formula & space group & system & functional & remark & result \\
\hline
beta-Ge3N4 & P63/m, #176 & (0001) face, 4.6 Å slab & DFT (PBE) & - & VBM depth below vacuum 6.17 eV \\
delta-AuSn & - & (11-20) face, 6.5 Å slab & DFT (PBEsol) & - & nearest-neighbor distance averaged over all atoms 2.802 Å; film thickness (nucleus to nucleus) 4.346 Å \\
HfSnO4 & P-4m2, #115 & - & SCAN & - & theoretical max. energy gap near EF 2.510 eV; theoretical E_LUMO − E_HOMO 2.510 eV \\
Cd2AsCl & P3m1 & (11-20) surface, 8.9 Å film & DFT (PBE) & doubtful: it includes the strain energy of another functional's geometry & surface energy γ 0.11 J m⁻² \\
TeSe2 & P1, #1 & - & HSE03 & - & theoretical energy gap 0.49 eV \\
TlInPb2I6 & Amm2, #38 & - & DFT (r2SCAN) & - & max. Γ phonon freq. (computed cell) 103.9 cm-1 \\
Ta3WC2 & P3m1, #156 & niobium-for-tantalum substitution (NbTa) (site 2 of 3), 1/12 substitution & TPSS & - & density of states within about 0.4 eV of the Fermi energy 0.322 states/eV per atom \\
ordered CdS0.5Se0.5 & R3m, #160 & neutral sulfur monovacancy (VS) (site 1 of 2), 32-atom supercell, referenced to the pure elements & optB88-vdW & doubtful: it includes the strain energy of another functional's geometry & defect formation energy 2.65 eV \\
B2SbAs & P-4m2, #115 & germanium-for-arsenic substitution (GeAs), 25% Ge-doped & mBJ & - & theoretical max. energy gap near EF 1.090 eV; theoretical E_LUMO − E_HOMO 0.000 eV \\
TiMoC2 & R-3m, #166 & (11-20) face, 6.1 Å slab & DFT (PBEsol) & - & density of states within about 0.2 eV of the Fermi energy 0.518 states/eV per atom \\
SnPtS4 & P2/m, #10 & - & PBE+D3(BJ) & without LO-TO splitting & highest optical phonon frequency at Γ 333 cm-1 \\
ordered Sn0.25Si0.75 & P21/m, #11 & - & RPBE & - & density of states within about 0.4 eV of the Fermi energy 0.186 states/eV per atom \\